Computed values

## gaseous SeMe(vinyl)⁻, doublet, in loosely held pieces, anion of: methyl(vinyl)selenium
ωB97X-D3(BJ) results
remark: the ion is at best metastable
minimum Se-C distance: 1.885 Å

## gaseous SeMe(NHMe)⁻, doublet, in loosely held pieces, anion of: methyl(methylamido)selenium
ωB97X-D3(BJ) results
remark: the ion is at best metastable
minimum Se-C distance: 1.970 Å
d(Se–N): 3.548 Å